Computed values

Compound, System, Functional, Remark, Ground-state q_Bader(Co) [e], q_Bader(Co) with the core hole (hole charge included) [e], m_spin at the Co site (ground state) [μB], Local spin magnetic moment on Co in the core-hole state [μB]
bare Co(0001), "surface Co atom (bonded to H and 9 Co; level with the adsorbate-free surface's top heavy atom; one of 2 alike) beside reacted SiHCl3 (split into Cl2Si (on Co), H (on Co) and Cl (on Co)), coverage 1.19 per nm²", r²SCAN on r²SCAN+rVV10 geometries, other products may be lower, 0.09, -0.03, 1.85, 0.50